Simulation summary

crystal & symmetry & method & result \\
\hline
fluorite-type SnO2 & Fm-3m & rigid-ion Morse (force field) & energy relative to the C2/c structure -88.15 meV/atom \\
WMo2VS8 & No. 156 & PBE+D3(BJ) & density of states within about 0.4 eV of the Fermi level 0.156 states/eV per atom; spin polarisation near the Fermi level -22.01 %; largest spin moment on one atom 0.697 μB \\